| Compound | System | Functional | Remark | Result |
|---|---|---|---|---|
| cation-deficient wurtzite Zn₀.₆₇Mg₀.₃₃O with 2.08% of cation sites vacant to compensate Sc on 4.17% of cation sites | fully relaxed, one Zn₂₉Mg₁₆Sc₂O₄₈ SQS, uniform switching through the layered hexagonal (P6_3/mmc) structure | LDA | the same calculation in r2SCAN+rVV10 missed its lab check; real films switch at far lower fields | Ec (intrinsic, max. path slope, forward) 8.0 MV/cm; theoretical intrinsic coercivity from the steepest slope of the polarization-reversal path, backward 6.1 MV/cm |
| bare NiSi(010), in the setting Pnma, whose b is the shortest axis | surface Si atom (bonded to 4 Ni and Si, and to Sn of the adsorbate; 0.1 Å above the adsorbate-free surface's top heavy atom) beside intact adsorbed Sn(NMe2)4, coverage 0.44 per nm² | r²SCAN ΔSCF on r²SCAN+rVV10 geometries | its lab check passed, but had no case like this; the thin slab distorts; the surface is metastable, as it has a lower form; at best metastable, as a reacted form is lower | BE(Si 2p3/2) relative to the Fermi edge with single-line experimental calibration 98.99 eV; Si 2p3/2 binding energy shift relative to the substrate peak -0.58 eV; initial-state contribution to the Si 2p3/2 core-level shift relative to the substrate peak -0.35 eV; core-hole screening contribution to the Si 2p3/2 BE shift relative to the substrate signal -0.23 eV |
| ZrO₂ on Al₂O₃ (both amorphous) | O atom (bonded to 1 Al at 1.76 Å and 2 Zr at 2.04 to 2.24 Å; 2.0 Å from the defect's centre; 0.6 Å into the amorphous Al2O3 from the interface) at an O vacancy (charge +2; 2.0 Å into the amorphous Al2O3 from the interface) in a stack | PBEsol ΔSCF on HSE06 geometries | atoms' shifts narrowly missed their lab check; one small model of the interface; includes a wider rearrangement of the stack | O 1s CLS vs. the same atom with the defect absent 0.10 eV; initial-state contribution to the O 1s core-level shift relative to the same atom without the defect 0.16 eV; contribution of final-state screening to the oxygen 1s XPS shift compared with the same atom without the defect -0.06 eV |
| intermediate 2 for OH⁻/N(CH₃)₄⁺ cleavage of the Si–Ge bond in SiH₂(OH)–GeH₃, a cluster model of SiGe, in water | 3 further explicit waters, etchant at 1 mol/L, its parts already together, associative path; at this point: with the bond broken and a new group on the center | B3LYP-D4/C-PCM | - | Si–Ge(leaving group) distance 4.297 Å |